First-principles data

Calculations on the complex formed by an iron-for-gallium substitution and a beryllium-for-gallium substitution (Fe_{Ga}–Be_{Ga}) in GaN (charge 0, spin 3, about C1 symmetry, nucleus: Ga with 4 N at 1.94 to 1.96 Å, 3.22 Å from the atom with the most spin) with HSE06 hybrid DFT (remark: a state with opposed spins is lower; not HSE06's ground state; the isotropic part lacks core polarization) yield a gallium-69 contact hyperfine constant of 5.80 MHz and a ⁶⁹Ga anisotropic hyperfine parameter b (A∥ = a + 2b) of 0.82 MHz.